SbH2⁺ + NH2⁻ channel in the electron-impact ion-pair dissociation of gas-phase SbH2(NH2) by PBE0-D3(BJ)//ωB97X-D3(BJ) (remark: not checked against measurements) → thermochemical reaction threshold ΔE(0 K) 10.67 eV
symmetric Σ17 (410) tilt boundary about [001] in rock-salt-structured TiC by RPBE (remark: not checked against measurements) → grain boundary formation energy 2.286 J/m²